First-principles data

hybrid DFT (HSE06) run on orthorhombic As₂Cr (Pnnm) (remark: not the ground state; doubtful: the cell isn't fully relaxed) finished: net moment = 1.02 μB per atom
DFT (r2SCAN) run on cubic MnNi₇ (Fm-3m) finished: net moment = 1.05 μB per atom
DFT (PBEsol) run on Sc2Mn2Al (Immm) finished: net moment = 0.07 μB per atom
DD-RSH-CAM run on CrCdAlF6 (P312) finished: net moment = 0.33 μB per atom
PBEsol+U run on rhombohedral FeF3 (R-3c) (remark: not the ground state) finished: net moment = 1.25 μB per atom
DFT (LDA) run on orthorhombic Co₃CuTi₄ (Pmmm), +1.5% shear strain between [100] and [010] finished: net moment = 0.00 μB per atom
hybrid DFT (HSE06) run on Fe5Ir (C2/m) finished: net moment = 2.62 μB per atom
DFT (PBEsol) run on cubic Ba₂MnO₆Te (Fm-3m), -0.75% biaxial strain in the (001) plane (remark: not the ground state) finished: net moment = 0.50 μB per atom
DFT (PBEsol) run on tetragonal FeMnZn₄ (P4/mmm) finished: net moment = 0.80 μB per atom
AK13 run on tetragonal CoKO₂ (P4/nmm) (remark: not the ground state) finished: net moment = 1.00 μB per atom
DFT (PBEsol) run on trigonal MoN₄TiZr₂ (P3m1) finished: net moment = 0.03 μB per atom
hybrid DFT (HSE06) run on tetragonal AgInMn₂Te₄ (I-42m), +1.5% biaxial strain in the (001) plane, other dimensions held finished: net moment = 0.00 μB per atom
DFT (r2SCAN) run on Ba2NiCuAs2 (P-6m2), on the lattice of Ba2NiAuAs2 finished: net moment = 0.05 μB per atom
DFT (r2SCAN) run on triclinic AgInMnTe₃ (P1), +3% biaxial strain in the (100) plane, other dimensions held finished: net moment = 0.00 μB per atom
HISS run on trigonal C₃CrSiTi (P3m1) finished: net moment = 0.33 μB per atom
DFT (r2SCAN) run on MnBi2 (Pnnm) (remark: not the ground state) finished: net moment = 1.13 μB per atom
DFT (LDA) run on tetragonal Ga₂MnTi (P4/mmm) finished: net moment = 0.65 μB per atom
DFT (r2SCAN) run on hexagonal Te₂V (P-6m2) finished: net moment = 0.33 μB per atom
DFT (r2SCAN) run on monoclinic Co₂FeNiZr₂ (C2/m), on the lattice of Zr2Co2NiPd finished: net moment = 0.61 μB per atom
DFT (PBEsol) run on orthorhombic Fe₃PbSn₂ (Amm2) finished: net moment = 0.96 μB per atom
LDA+U run on HfVF6 (Fm-3m) finished: net moment = 0.38 μB per atom
r²SCAN+rVV10 run on full-Heusler AlCo₂Mn finished: net moment = 1.03 μB per atom [experimental value: saturation moment per atom 1.01 μB (L2_1 Heusler)]
WC run on rhombohedral CsF₆Fe (R-3m) finished: net moment = 0.38 μB per atom
LDA+U+SOC run on cubic Gd₃MgO (Pm-3m) (remark: not the ground state) finished: net moment = 4.38 μB per atom